Simulation summary

* RuPtAl4 [R-3m, #166], neutral Ru-on-Al antisite (10-fold site), 24-atom cell: r²SCAN avg. 1NN radial relaxation around the defect (+ outward, − inward) -0.009 Å, largest displacement of a host atom 0.184 Å